formula & symmetry & system & functional & remark & result \\
\hline
InCu$_2$BS$_4$ & I-4, no. 82 & - & LAK & - & theoretical E$_{g}$ 1.90 eV \\
InSc$_{2}$Zn & No. 47 & - & MACE-MPA-0 (machine-learned potential) & - & modulus of rigidity (Hill average) 36.41 GPa; modulus of elasticity (Hill average) 91.30 GPa; Poisson's ratio (Voigt–Reuss–Hill average) 0.254; v$_{L}$ (polycrystal) 4.521 km/s; polycrystalline transverse sound velocity 2.597 km/s; Debye temperature derived from elastic moduli 312.4 K \\
ordered Hf$_{0.5}$Ti$_{0.5}$B$_{2}$ & No. 191 & - & r²SCAN & - & volume per atom 9.2 Å³/atom \\
AgLu$_{2}$Pd & No. 123 & - & vdW-DF2 & without LO-TO splitting & maximum zone-center phonon frequency (no LO-TO splitting) 110 1/cm \\
Cu$_{4}$Te$_{4}$Ti & No. 121 & - & M11-L & - & theoretical E$_{g}$ 1.20 eV \\
Ba$_{2}$Nb$_{2}$O$_{7}$ & No. 12 & +3% uniaxial strain along [010] & GGA-PBEsol & without LO-TO splitting & maximum zone-center phonon frequency (no LO-TO splitting) 881 1/cm \\
Ba$_{2}$Cu$_{2}$MnO$_{2}$Se$_{2}$ & No. 139 & - & r²SCAN & - & net magnetic moment μ 0.55 μ_B/atom \\
TeAsCl & P63mc & +2.4% uniaxial strain along [1-100] & rVV10 & - & volume per atom 27.9 Å³/atom \\
AgCoCuNi & No. 25 & - & r²SCAN & - & electronic density of states near the Fermi level (within about 0.2 eV) 0.667 states/eV per atom; average v$_{F}$ 3.870 10⁵ m/s; spin polarization near the Fermi level -58.45 %; largest local magnetic moment (spin contribution) 2.089 Bohr magnetons \\
MgPt$_{2}$ScY & No. 119 & +1.5% biaxial strain in the (001) plane & HSE & - & theoretical E$_{g}$ 0.00 eV \\
BaRh2GeAs & Fmm2 & - & SOGGA & - & volume per atom 20.5 Å³/atom \\
Zr4C3O & Pm-3m & - & GGA-PBEsol & - & electronic density of states near the Fermi level (within about 0.4 eV) 0.270 states/eV per atom; modulus of rigidity (Hill average) 170.7 GPa; modulus of elasticity (Hill average) 413.8 GPa; highest zone-center phonon frequency of the computed cell 529.3 1/cm; Poisson's ratio (Voigt–Reuss–Hill average) 0.212; v$_{L}$ (polycrystal) 8.198 km/s \\